First-principles data

crystal  symmetry  case  theory  result
La2Ag4ZnAl3  C222, #21  La(i)^{0} center, 30-atom simulation cell  optB88-vdW  mean density of states in a window of roughly ±0.4 eV centred on EF 0.555 states/eV per atom
ZrIn2Al  I4/mmm, #139  Ga(Al) center, 1 out of 9  r2SCAN  mean density of states in a window of roughly ±0.4 eV centred on EF 0.319 states/eV per atom
YGaGe  P3m1, #156  -  optB88-vdW  mean density of states in a window of roughly ±0.4 eV centred on EF 0.199 states/eV per atom
CrV2WN4  P-6m2, #187  v(N)^{0} center (next to 3 Cr and 3 V), 32-atom simulation cell  r2SCAN  mean density of states in a window of roughly ±0.4 eV centred on EF 0.441 states/eV per atom
W3Mo8  C2/m  -  r²SCAN-L  mean density of states in a window of roughly ±0.4 eV centred on EF 0.591 states/eV per atom
Ba2Mg3In4Al  C222, #21  -  r2SCAN  mean density of states in a window of roughly ±0.4 eV centred on EF 0.422 states/eV per atom
V3Mo5N8  P-6m2, #187  In(Mo) center (site 1 of 3), 20% In doping  PBEsol  mean density of states in a window of roughly ±0.4 eV centred on EF 0.457 states/eV per atom; spin polarization ratio near the Fermi energy 7.53 %; net spin magnetization integrated over the cell 0.839 μB; maximum site-projected spin moment 0.535 μB
WSnS2Te2  P1, #1  -  optPBE-vdW  mean density of states in a window of roughly ±0.4 eV centred on EF 0.390 states/eV per atom
Au6Ag  P4/mmm, #123  Pt(Au) center (12-fold site), 1 out of 24  HSEsol  mean density of states in a window of roughly ±0.4 eV centred on EF 0.226 states/eV per atom
K2ScRuO6  Fm-3m, #225  Ba(K) center, 1 out of 8  TPSS  mean density of states in a window of roughly ±0.4 eV centred on EF 0.451 states/eV per atom
Zr3IrCoNiAl3  P3  neutral Ir-on-Al antisite, 27-atom cell  PBEsol  mean density of states in a window of roughly ±0.4 eV centred on EF 0.647 states/eV per atom
VCu5Al2  Pmmm, #47  Al(Cu)^{0} center (next to 8 Cu), 32-atom simulation cell  r2SCAN  mean density of states in a window of roughly ±0.4 eV centred on EF 0.315 states/eV per atom; net spin magnetization integrated over the cell 0.000 μB; maximum site-projected spin moment 1.972 μB